K$_3$NaAu$_2$P$_2$ in Pm | r²SCAN+rVV10 (remark: without LO-TO splitting) | highest Γ-point phonon frequency: 332 cm-1